Calculated properties

At the HSE06 (relaxed in HSE06) level, hydrogen interstitial defect in amorphous In-Hf-Zn oxide of metal composition In:Hf:Zn = 3:1:2 (remark: a learned potential made the glass; not checked against measurements; the RPA puts such levels lower in energy) shows a standard deviation σ over samples of the transition energy level ε(+1/-1), based on the energetically preferred site of each charge state, with q = -1 limited to hydride geometries of 0.13 eV.